Q: What does HSE06-D3//r²SCAN+rVV10 give for NH2 adsorbed on InP(100)-(2×2), ending in P dimers with one H each (coverage 0.72 per nm², intact) (remark: not checked against measurements; the program warned about an electronic state; a self-trapped state could be lower; the gap nearly closes, so it's sensitive to the cell and method; at best metastable, as a reacted form is lower in r2SCAN+rVV10)?
A: The adsorption energy E_ads (negative = exothermic) is -1.45 eV.

Q: What does RPBE-D3//r²SCAN+rVV10 give for ZrCl4 adsorbed on AlN(0001), with OH on three in four of the top Al atoms and H2O on the rest (coverage 1.00 per nm², intact) (remark: not checked against measurements; partly dissociated, with a bond stretched by over 18%; the slab has an unscreened polarization field; the surface is metastable, as it has a lower form; a bond of the surface opens)?
A: The adsorption energy E_ads (negative = exothermic) is -1.53 eV.

Q: What does rev-vdW-DF2 give for H2 adsorbed on Al-terminated RuAl(100) precovered with 5.6 Cl per nm² (1.07 nm² cell) (remark: this method missed its lab check on clean surfaces; the search may have missed a lower arrangement of the layer)?
A: The E_ads (negative if bound) is -0.19 eV and the change in adsorption energy relative to the clean surface (positive = weaker binding) is -0.14 eV.

Q: What does RPBE-D3//r²SCAN+rVV10 give for SiH2Cl2 adsorbed on β-Si3N4(0001) with 6.0 Si-H and 6.0 NH per nm² (coverage 0.67 per nm², intact) (remark: not checked against measurements)?
A: The adsorption energy E_ads (negative = exothermic) is -0.42 eV.